First-principles data

monoclinic ordered Hf0.75Zr0.25PdGe (Pm, monoclinic); r2SCAN+D3(BJ)+SOC; ΔH_f: -0.91 eV atom⁻¹
orthorhombic AsLa2Te (Pmmn, orthorhombic); r2SCAN+D4 (remark: doubtful: it includes the strain energy of another functional's geometry); ΔH_f: -1.90 eV atom⁻¹
hexagonal BaBiLi (P63/mmc, hexagonal); r²SCAN; ΔH_f: -1.03 eV atom⁻¹
monoclinic B4Co3Ni (Cm, monoclinic); SevenNet-l3i5 (machine-learned potential); ΔH_f: -0.35 eV atom⁻¹
orthorhombic Bi5Hf4Sb3 (Fmm2, orthorhombic); r²SCAN; ΔH_f: -0.19 eV atom⁻¹
orthorhombic Co3Nb5Ni3Ti (Imm2, orthorhombic); BEEF-vdW (remark: doubtful: it includes the strain energy of another functional's geometry); ΔH_f: -0.16 eV atom⁻¹
monoclinic Mg2Sr3Zn7 (C2/m, monoclinic); r2SCAN+SOC (remark: doubtful: it includes the strain energy of another functional's geometry); ΔH_f: -0.18 eV atom⁻¹
orthorhombic IrLa8RuZn6 (Cmmm, orthorhombic); PBEsol; ΔH_f: -0.29 eV atom⁻¹
tetragonal CoGe2Ir (P4/mmm, tetragonal); PBEsol; ΔH_f: -0.06 eV atom⁻¹
rhombohedral Cs2CuRb3Sb2 (R3m, rhombohedral); TPSS (remark: doubtful: it includes the strain energy of another functional's geometry); ΔH_f: -0.34 eV atom⁻¹
orthorhombic Ba2CrF6 (Cmce, orthorhombic); PBEsol; ΔH_f: -3.31 eV atom⁻¹
monoclinic NiSi2V2 (C2/m, monoclinic); PBEsol; ΔH_f: -0.54 eV atom⁻¹
trigonal BiSeSn (P3m1, trigonal), ultrathin sheet, 1 layer; HSE06 (remark: doubtful: it includes the strain energy of another functional's geometry); ΔH_f: -0.16 eV atom⁻¹
HfZrGe2 (Pmc21); HSE06 (remark: doubtful: it includes the strain energy of another functional's geometry); ΔH_f: -0.82 eV atom⁻¹
orthorhombic In6O8TaV (Pmm2, orthorhombic); SCAN (remark: doubtful: it includes the strain energy of another functional's geometry); ΔH_f: -1.72 eV atom⁻¹
orthorhombic ordered Cd0.5Hg0.5Se0.5Te0.5 (Pmc21, orthorhombic); PBEsol; ΔH_f: -0.31 eV atom⁻¹